Within SevenNet-0 (machine-learned potential), ordered ZnS0.5Te0.5 (P3m1) is found to have a formation energy of -0.58 eV per atom.
Within PBE+U, MnMg2Ba2F10 (C2/m) is found to have a formation energy of -3.81 eV per atom.